An In atom (bonded to 5 O; 3.31 Å from the defect) at an O vacancy (charge 0; the missing O was bonded to 1 In, 1 Ga and 2 Zn; nearest metals Ga at 1.7 Å, Zn at 1.8 Å, Zn at 2.3 Å, In at 2.4 Å and Zn at 3.2 Å) in InGaZnO4 in the amorphous phase was studied in HSE06 on r2SCAN geometries (remark: such values missed their lab check, which had only other elements; a learned potential made the glass), where its quadrupole coupling C_Q of ¹¹⁵In equals 296 MHz.